Computed values

SiH2(NHtBu)2 adsorbed on Si(100)-(2×1), with one NH2 and one H on each dimer, and every NH2 on the same side of the row (intact molecule, surface coverage 0.42 nm^-2) was studied in r²SCAN+rVV10, where its shortest hydrogen bond (N-H···N), adsorbate H to acceptor equals 2.09 angstrom and its largest N-H bond length change, adsorbed minus free molecule equals 0.010 angstrom.